CoPt3Pd8Ni4 [R3m, rhombohedral] by MACE-MPA-0 (machine-learned potential) (remark: doubtful: the cell and its end members may not have kept one structure) => excess enthalpy over a mechanical mixture of R3m CoPd2Ni and R3m PtPd2Ni 1.352 meV/atom